tetragonal (P42/nmc) Hf0.5Zr0.5O2:La with La at a cation-site fraction of 12.5% and compensating V_O at an O-site fraction of 3.12%, clamped to the polar phase's (001) plane at 0% biaxial strain, in its own lowest orientation, one quasi-random Hf14Zr14La4O62 cell / r2SCAN+rVV10 (remark: the tetragonal cell is distorted, and is tetragonal only on average) / average Born effective charge of La: 4.21 e / average Born effective charge of Hf: 5.23 e / average Born effective charge of Zr: 5.34 e / average Born effective charge of O: -2.66 e
monoclinic (P21/c) HfO2 with La on 6.25% of the cation sites, Y on 6.25% of the cation sites and compensating vacancies on 3.12% of the O sites, stress-free, one quasi-random Hf28La2Y2O62 cell / r2SCAN+rVV10 / average Born effective charge of La: 4.25 e / average Born effective charge of Hf: 5.09 e / average Born effective charge of Y: 3.97 e / average Born effective charge of O: -2.56 e
polar orthorhombic (Pca21) Hf0.5Zr0.5O2 with La on 12.5% of the cation sites and W on 6.25% of the cation sites, stress-free, one quasi-random Hf13Zr13La4W2O64 cell / r2SCAN+rVV10 / average Born effective charge of La: 4.35 e / average Born effective charge of Hf: 5.29 e / average Born effective charge of Zr: 5.34 e / average Born effective charge of W: 6.47 e / average Born effective charge of O: -2.63 e
polar Pca2₁ phase of Hf0.5Zr0.5O2 with 3.12 cat.% La and 3.12 cat.% Ta, stress-free, one quasi-random Hf15Zr15LaTaO64 cell / r2SCAN+rVV10 / average Born effective charge of La: 4.34 e / average Born effective charge of Hf: 5.26 e / average Born effective charge of Zr: 5.33 e / average Born effective charge of Ta: 6.23 e / average Born effective charge of O: -2.65 e
polar Pca2₁ phase of ZrO2 with 6.25 cat.% La and 6.25 cat.% Nb, (001) film at 0% biaxial strain, one quasi-random Zr28La2Nb2O64 cell / r2SCAN+rVV10 / average Born effective charge of La: 4.36 e / average Born effective charge of Zr: 5.40 e / average Born effective charge of Nb: 6.27 e / average Born effective charge of O: -2.70 e
tetragonal (P42/nmc) HfO2:La with La at a cation-site fraction of 6.25% and compensating V_O at an O-site fraction of 1.56%, clamped to the polar phase's (001) plane at -3% biaxial strain, in its own lowest orientation, one quasi-random Hf30La2O63 cell / r2SCAN+rVV10 (remark: the tetragonal cell is distorted, and is tetragonal only on average) / average Born effective charge of La: 4.26 e / average Born effective charge of Hf: 5.24 e / average Born effective charge of O: -2.63 e
tetragonal (P42/nmc) ZrO2 with La on 3.12% of the cation sites and Ta on 3.12% of the cation sites, stress-free, one quasi-random Zr30LaTaO64 cell / r2SCAN+rVV10 / average Born effective charge of La: 4.25 e / average Born effective charge of Zr: 5.45 e / average Born effective charge of Ta: 6.08 e / average Born effective charge of O: -2.72 e
monoclinic (P21/c) Hf0.5Zr0.5O2 where La occupies 6.25% of the cation sites and F occupies 3.12% of the anion sites, stress-free, one quasi-random Hf15Zr15La2O62F2 cell / r2SCAN+rVV10 / average Born effective charge of La: 4.35 e / average Born effective charge of Hf: 5.17 e / average Born effective charge of Zr: 5.23 e / average Born effective charge of O: -2.61 e / average Born effective charge of F: -1.56 e
monoclinic (P21/c) ZrO2 with La on 6.25% of the cation sites and Nb on 6.25% of the cation sites, stress-free, one quasi-random Zr28La2Nb2O64 cell / r2SCAN+rVV10 / average Born effective charge of La: 4.36 e / average Born effective charge of Zr: 5.34 e / average Born effective charge of Nb: 6.32 e / average Born effective charge of O: -2.67 e
P21/c monoclinic ZrO2 with 6.25% La and 6.25% Al cation-site substitution and 3.12% compensating O-site vacancies, stress-free, one quasi-random Zr28La2Al2O62 cell / r2SCAN+rVV10 / average Born effective charge of La: 4.26 e / average Born effective charge of Zr: 5.23 e / average Born effective charge of Al: 3.35 e / average Born effective charge of O: -2.61 e
Pca2₁ Hf0.5Zr0.5O2 with 6.25% La on cation sites, compensated by vacancies on 1.56% of O sites, (111) film at +1% biaxial strain, one quasi-random Hf15Zr15La2O63 cell / r2SCAN+rVV10 / average Born effective charge of La: 4.29 e / average Born effective charge of Hf: 5.23 e / average Born effective charge of Zr: 5.29 e / average Born effective charge of O: -2.64 e
tetragonal (P42/nmc) ZrO2 with La on 6.25% of the cation sites and compensating vacancies on 1.56% of the O sites, clamped to the polar phase's (001) plane at -2% biaxial strain, in its own lowest orientation, one quasi-random Zr30La2O63 cell / r2SCAN+rVV10 / average Born effective charge of La: 4.29 e / average Born effective charge of Zr: 5.41 e / average Born effective charge of O: -2.71 e
(La,Ti):ZrO2, tetragonal P42/nmc, 6.25% La plus 3.12% Ti cation-site substitution with compensating vacancies on 1.56% of O sites, stress-free, one quasi-random Zr29La2TiO63 cell / r2SCAN+rVV10 / average Born effective charge of La: 4.28 e / average Born effective charge of Zr: 5.42 e / average Born effective charge of Ti: 4.97 e / average Born effective charge of O: -2.71 e
monoclinic (P21/c) HfO2 with La on 6.25% of the cation sites and Ta on 6.25% of the cation sites, clamped to the polar phase's (001) plane at 0% biaxial strain, in its own lowest orientation, one quasi-random Hf28La2Ta2O64 cell / r2SCAN+rVV10 / average Born effective charge of La: 4.32 e / average Born effective charge of Hf: 5.16 e / average Born effective charge of Ta: 6.22 e / average Born effective charge of O: -2.59 e
(La,Al):ZrO2, tetragonal P42/nmc, 3.12% La plus 3.12% Al cation-site substitution with compensating vacancies on 1.56% of O sites, stress-free, one quasi-random Zr30LaAlO63 cell / r2SCAN+rVV10 / average Born effective charge of La: 4.24 e / average Born effective charge of Zr: 5.40 e / average Born effective charge of Al: 3.19 e / average Born effective charge of O: -2.69 e
monoclinic (P21/c) HfO2 with La on 3.12% of the cation sites and Ta on 3.12% of the cation sites, stress-free, one quasi-random Hf30LaTaO64 cell / r2SCAN+rVV10 / average Born effective charge of La: 4.30 e / average Born effective charge of Hf: 5.15 e / average Born effective charge of Ta: 6.19 e / average Born effective charge of O: -2.58 e
polar Pca2₁ phase of ZrO2 with 6.25 cat.% La and 6.25 cat.% Ta, (001) film at +2% biaxial strain, one quasi-random Zr28La2Ta2O64 cell / r2SCAN+rVV10 / average Born effective charge of La: 4.33 e / average Born effective charge of Zr: 5.38 e / average Born effective charge of Ta: 6.27 e / average Born effective charge of O: -2.69 e
La–Gd co-doped polar o-phase HfO2 (Pca2_1) with La on 6.25% and Gd on 6.25% of cation sites, compensated by vacancies on 3.12% of O sites, stress-free, one quasi-random Hf28La2Gd2O62 cell / r2SCAN+rVV10 / average Born effective charge of La: 4.28 e / average Born effective charge of Hf: 5.14 e / average Born effective charge of Gd: 4.01 e / average Born effective charge of O: -2.59 e
polar Pca2₁ phase of HfO2 with 6.25 cat.% La and 6.25 cat.% Nb, stress-free, one quasi-random Hf28La2Nb2O64 cell / r2SCAN+rVV10 / average Born effective charge of La: 4.34 e / average Born effective charge of Hf: 5.24 e / average Born effective charge of Nb: 6.17 e / average Born effective charge of O: -2.62 e
(La,Ge):ZrO2, tetragonal P42/nmc, 12.5% La plus 6.25% Ge cation-site substitution with compensating vacancies on 3.12% of O sites, stress-free, one quasi-random Zr26La4Ge2O62 cell / r2SCAN+rVV10 (remark: the tetragonal cell is distorted, and is tetragonal only on average) / average Born effective charge of La: 4.23 e / average Born effective charge of Zr: 5.38 e / average Born effective charge of Ge: 3.87 e / average Born effective charge of O: -2.65 e
monoclinic (P21/c) ZrO2 where La occupies 3.12% of the cation sites and Cl occupies 1.56% of the anion sites, stress-free, one quasi-random Zr31LaO63Cl cell / r2SCAN+rVV10 / average Born effective charge of La: 4.36 e / average Born effective charge of Zr: 5.30 e / average Born effective charge of O: -2.66 e / average Born effective charge of Cl: -1.21 e
monoclinic (P21/c) ZrO2 with La on 12.5% of the cation sites and compensating vacancies on 3.12% of the O sites, clamped to the polar phase's (001) plane at 0% biaxial strain, in its own lowest orientation, one quasi-random Zr28La4O62 cell / r2SCAN+rVV10 / average Born effective charge of La: 4.30 e / average Born effective charge of Zr: 5.25 e / average Born effective charge of O: -2.65 e
Pca2₁ HfO2 with 6.25% La on cation sites, compensated by vacancies on 1.56% of O sites, stress-free, one quasi-random Hf30La2O63 cell / r2SCAN+rVV10 / average Born effective charge of La: 4.29 e / average Born effective charge of Hf: 5.18 e / average Born effective charge of O: -2.60 e
P21/c monoclinic ZrO2 with 6.25% La and 3.12% Ge cation-site substitution and 1.56% compensating O-site vacancies, stress-free, one quasi-random Zr29La2GeO63 cell / r2SCAN+rVV10 / average Born effective charge of La: 4.30 e / average Born effective charge of Zr: 5.27 e / average Born effective charge of Ge: 4.02 e / average Born effective charge of O: -2.63 e